Computed values

Q: What does r2SCAN meta-GGA give for Pb3AsSe2 in P-3m1?
A: The formation enthalpy is -0.40 eV atom⁻¹.

Q: What does r2SCAN meta-GGA give for cubic NaTl$_2$Bi in Fm-3m, #225?
A: The formation enthalpy is -0.19 eV atom⁻¹.

Q: What does r2SCAN meta-GGA give for Nb3Sb in Pm-3n?
A: The formation enthalpy is -0.36 eV atom⁻¹.

Task: estimate the r²SCAN+rVV10 result for tetragonal Na$_2$CdSnS$_4$ in I-42m, #121.
Answer: formation enthalpy -0.92 eV atom⁻¹